Zn₆TlNaK₂O₈ in P1
functional: r²SCAN
D_calc: 5.34 g/cm3
decomposition energy (negative if stable): 47 meV atom⁻¹